Calculated properties

| Formula | Symmetry | Theory | Remark | Energy relative to the composition-weighted average of GaAl2B2N5 and GaAl2B2P5 in their Imm2 forms [meV/atom] |
|---|---|---|---|---|
| GaAl2B2P3N2 | Imm2 | DFT-r2SCAN | doubtful: the cell and its end members may not have kept one structure | 427.0 |